Calculated properties

When the Cu2 Hg1 Se3 Sn1 Te1 (2 0 $\bar{1}$) surface (space group Cm, no. 8) is calculated with r2SCAN+rVV10, the surface energy is 0.5 J/m2.
When the Al1 Nb6 Os1 (1 1 1) surface (space group Pm$\bar{3}$, no. 200) is calculated with r²SCAN, the work function is 3.8 eV.
We ran r2SCAN+rVV10 on the neutral indium vacancy in In1 Sb1 Si2 Te6 (space group P312, no. 149) and found that its change of the net moment by a vacancy is 0.00 μB.
When ditungsten boride (space group I4/mcm, no. 140) is calculated with a learned potential, on slabs that it relaxed and DFT didn't, the mean surface energy of the equilibrium shape, from slabs that a learned potential relaxed and DFT didn't is 3.82 J/m², the share of the equilibrium shape on its main form of face, from slabs that a learned potential relaxed and DFT didn't is 57 %, the flatness of the equilibrium shape, from slabs that a learned potential relaxed and DFT didn't is 1.01, the elongation of the equilibrium shape, from slabs that a learned potential relaxed and DFT didn't is 1 and the sphericity of the equilibrium shape, from slabs that a learned potential relaxed and DFT didn't is 0.97.
When Nb4AlC2 (space group P63/mmc) is calculated with GGA-PBEsol, the bulk modulus is 207 GPa.
We ran HSE on Ag1 B1 O4 Zn2 (space group I$\bar{4}$2m, no. 121) and found that its calculated least direct gap is 3.14 eV.
We ran r²SCAN on C1 Ni27 Si36 (space group Cm, no. 8) (spin polarisation off) and found that its energy of formation is -0.3 eV/atom.
We ran G₀W₀@r2SCAN (with r2SCAN's spin-orbit coupling added) on orthorhombic lanthanum gallate and found that its calculated least direct gap by G0W0 with spin-orbit coupling is 5.97 eV and its calculated excess of the least direct gap over the band gap by G0W0 with spin-orbit coupling is 0.11 eV.
When Ga1 Hg1 Sb1 Te1 (space group Pmn2$_{1}$, no. 31) is calculated with r2SCAN+rVV10, the net moment is 0.0 μB/atom.
We ran G0W0 with the Bethe-Salpeter equation (from r2SCAN) on AlTaO4 (space group C2/m) and found that its energy of the lowest direct exciton by G0W0 and the Bethe-Salpeter equation is 5.71 eV and its calculated binding energy of the exciton that the optical gap counts is 1.35 eV.
We ran HSE on Cd7 Cu16 Hg1 S32 Si8 (space group Cm, no. 8) and found that its calculated band gap is 2.2 eV.
When a silicon interstitial in Cd1 Mg4 Te5 (space group P3m1, no. 156) is calculated with r2SCAN+rVV10, the volume that one added Si atom takes up is 15.3 Å³ and the change of the cell's net moment with one Si atom added is 0.00 μB.
We ran HSE on Ge3 Mg2 O8 (space group C2/m, no. 12) and found that its calculated least direct gap is 5.66 eV, its density is 4.88 g/cm³ and its energy above competing phases is 31 meV/atom.
We ran r²SCAN on Al4 Y3 (space group Cmcm, no. 63) and found that its volume is 24 Å³/atom.
When the Ca2 Rh1 Zn6 (21$\bar{3}$0) surface (space group P$\bar{3}$m1, no. 164) is calculated with r²SCAN, the surface energy is 0.9 J/m2.
We ran r2SCAN+rVV10 on LaSb (space group P4/mmm) and found that its calculated band gap is 0.0 eV. In the lab, LaSb (NaCl type, Fm-3m) shows a band gap of 0 eV (a metal, no gap).